Crystal  System  Functional  Remark  Result
B-doped wurtzite AlN with B on 8.33% of cation sites  stress-free, one quasi-random Al44B4N48 cell  LDA  -  static dielectric constant perpendicular to c at fixed strain 8.36; ε_33^S (static) 9.89
glassy Ga2O3  O atom (bonded to 3 Ga; 3.16 Å from the defect) at an O vacancy holding two H (charge +2; as one H on metal and a hydroxyl; the missing O was bonded to 4 Ga; nearest metals Ga at 1.8 Å, Ga at 2.1 Å, Ga at 2.2 Å, Ga at 2.4 Å and Ga at 3.3 Å)  HSE06 on r2SCAN geometries  such values missed their lab check; a learned potential made the glass  nuclear quadrupole coupling constant C_Q of ¹⁷O 5.98 MHz
asymmetric 43.2° grain boundary (5 -8 4)/(-10 -2 1) (Σ35) in bcc W  -  LAK + Landauer transport  the same calculation in r2SCAN missed its lab check  specific resistance 1.79 fΩ m²; electron reflection coefficient R (mean), (5 -8 4) side incidence 56.0 %; electron reflection coefficient R (mean), (-10 -2 1) side incidence 58.6 %; areal Landauer conductance 0.3201 ×10¹⁵ S/m²
Cu(111) (clean surface)  reaction HfCp(NMe2)3 → C11H22HfN3* + H* (by C-H scission; HfCp(NMe2)3 = (cyclopentadienyl)tris(dimethylamido)hafnium) at a full inhibitor layer of butanethiol (bound by BuSH → C4H9S* + ½ H2; 6.1 per nm²), less one molecule per cell,, 1.48 nm² cell  optB88-vdW//r2SCAN+rVV10  not checked against measurements; a product has no bond to the surface, and might desorb; a surface atom is drawn up, over an unknown barrier  adsorbed-product state energy with respect to the isolated reactants 1.46 eV